LDA on r2SCAN+rVV10 geometries predicts that a freestanding (011)-oriented HfO$_{2}$ thin film 8 cation layers thick, cut from the ferroelectric orthorhombic Pca2_1 phase (polar axis along c, 2 H$_{2}$O adsorbed on each surface per 37 Å² cell) (remark: not checked against measurements) has a polymorph energy of the bulk from which the slab was cut, measured from the monoclinic (P21/c) bulk of 48.6 meV per cation.

LC-ωPBE-D3(BJ)/SMD//B3LYP-D4 with no outer waters and a literature proton hydration energy gives the reaction [TaF$_{5}$(OH)]⁻(aq) ⇌ [TaOF$_{5}$]²⁻(aq) + H⁺(aq) (remark: the same calculation in ωB97M-V/SMD missed its lab check; the method's mean absolute error on like measurements is 4.1 log units) an ionisation constant pKa at 25 °C of 10.4.

r2SCAN predicts that As on Ga's site in zinc-blende GaAs [F-43m] (in its lowest form at each charge) has an isotropic elastic dipole in charge state +2 with the Fermi level at the VBM (positive for lattice expansion) of 3.5 eV.

r2SCAN-D4//ωB97X-D3(BJ) gives the gas-phase oxidative addition MoBr4 + SiH4 → MoH(SiH3)Br4 (remark: the same calculation in ωB97M-V missed its lab check on transition metals' reaction enthalpies; a species has a lower, rearranged form) a molar reaction enthalpy Δ$_{r}$H at T = 298 K of 112.9 kJ mol⁻¹.

r2SCAN with HSE06 band edges predicts that substitutional N on the O site (N$_{\mathrm{O}}$) in rutile titania (remark: this method missed its lab check on levels) has an E$_{ZPL}$ (electron capture, initial charge 0) of 2.13 eV, a structural relaxation energy after a defect of charge 0 captures an electron of 1.07 eV, a mean phonon energy E$_{ph}$ for capture of an electron by the 0 charge state of 61 meV, a lower-bound Huang-Rhys factor for capture of an electron by the defect with charge 0 of 17.7, a classical activation energy for non-radiative electron capture by a centre of charge 0 of 0.26 eV and a 300 K emission peak width (FWHM) for capture of a CBM electron by the 0 charge state of 0.66 eV.

transition-state theory on PBE0-D3(BJ) predicts that the gas-phase reaction Rh(allyl)(C2H4)2 + H2 → RhH(C2H4)2 + propene (remark: not checked against measurements; the saddle lies below the separated products; oxidative addition wasn't searched) has a base-10 logarithm of the per-molecule reaction rate in s⁻¹ at 200 °C and p(co-reactant) = 100 Pa of -1.2, a base-10 logarithm of the per-molecule reaction rate in s⁻¹ at 300 °C and p(co-reactant) = 100 Pa of -0.4 and a base-10 logarithm of the per-molecule reaction rate in s⁻¹ at 400 °C and p(co-reactant) = 100 Pa of 0.2.

r2SCAN+rVV10 gives a C atom (bonded to 3 H and C) of intact adsorbed acetic acid on hydroxylated monoclinic ZrO2(-111), with 4.5 bridging OH per nm² (coverage 0.75 per nm²) (remark: at best metastable, as a reacted form is lower; a bond of the surface opens) a carbon–hydrogen bond length of 1.09 Å, a length of the C–C bond of 1.50 Å and a height z (z = 0 at the top heavy atom of the adsorbate-free surface) of 2.5 Å.

rev-vdW-DF2 predicts that the reaction OH* → H* + O* on Co/Si-terminated CoSi(100) precovered with 15.4 Si per nm² (surface cell area 1.17 nm²) (remark: this method missed its lab check on clean surfaces' barriers; the surface itself rearranges; the barrier may be too high, as the path starts above the reactants' lowest state) has a reaction barrier measured from the adsorbed reactant of 1.19 eV.

HSE06 ΔSCF on r2SCAN geometries gives substitutional P on the In site (P$_{\mathrm{In}}$) in bixbyite indium sesquioxide (charge +2, on the In site with 6 O at 2.13 to 2.23 Å, atom: In with 6 O at 2.08 to 2.60 Å, 3.8 Å from the defect) (remark: such values missed their lab check, which had only other elements) an In 3d core-level shift relative to the same site in the perfect crystal of 1.00 eV and an In 3d core-level shift with respect to the site-averaged pristine bulk value of 1.02 eV.

ωB97M-V//ωB97X-D3(BJ) predicts that gaseous Rh(acac)3 (name: tris(acetylacetonato)rhodium) (remark: not checked against measurements) has a vertical IE of 7.80 eV, an IP_ad of 7.52 eV, an AEA of 0.76 eV and a VDE of the anion of 2.14 eV.

PBE0-D3(BJ)//ωB97X-D3(BJ) gives the gas-phase abstraction WF6 + H → WF5 + HF (remark: the same calculation in ωB97M-V missed its lab check on transition metals' reaction enthalpies; strong spin-orbit coupling is left out) a molar reaction enthalpy Δ$_{r}$H at T = 298 K of -59.7 kJ mol⁻¹.

RPBE gives the Σ43 (761)[-111] symmetric tilt grain boundary in bcc Ta (remark: not checked against measurements; may depend on the cell's size) a work of separation into two free surfaces of 3.81 J m⁻².

r2SCAN+rVV10 predicts that orthorhombic Pca2_1 HfO$_{2}$ with La and Sc on 6.25% and 6.25% of the cation sites and compensating V_O on 3.12% of the O sites (fully relaxed, one Hf$_{28}$La$_{2}$Sc$_{2}$O$_{62}$ special quasirandom structure (SQS), single-domain, x_1 along the long axis and x_3 along P, with P referenced to fluorite) (remark: not checked against measurements) has an elastic stiffness constant C$_{44}$ of 88 GPa, an elastic stiffness constant C$_{55}$ of 79 GPa and an elastic stiffness constant C$_{66}$ of 111 GPa.

r2SCAN+rVV10//rev-vdW-DF2 gives Co(CO)$_{3}$(NO) adsorbed on the Si-terminated CoSi$_{2}$(111) surface precovered with 16.1 Si atoms/nm² (surface cell area 1.12 nm²) (remark: the same calculation in rev-vdW-DF2 missed its lab check on clean surfaces; it binds differently on the clean surface) an adsorption energy penalty vs. the clean surface (positive = weaker binding) of -0.63 eV.

r2SCAN+rVV10 gives the reaction Sc* + 3 F* + 3 Si(CH3)3(OCH3)(g) → Sc vacancy + Sc(OCH3)3(g) + 3 SiF(CH3)3(g) at a top Sc atom (originally bonded to 5 F) on fivefold site on the (100) surface of ScF$_{3}$ (1.62 nm² surface cell) (remark: this method missed its lab check on which materials etch; the vacancy's form may be peculiar to r2SCAN+rVV10) an overall energy of reaction per atom etched of 5.39 eV.

r2SCAN with HSE06 band edges + a polaron self-interaction correction predicts that substitutional Li on the Si site (Li$_{\mathrm{Si}}$) in alpha-quartz silicon dioxide [P3$_{2}$21] (remark: an unsure finite-size correction; the host's gap may be too narrow; the carriers probably lie mostly on the host's atoms) has a transition level ε(−2/−3) measured from the VBM of 5.73 eV and a transition level ε(−2/−3) measured down from the CBM of 2.07 eV.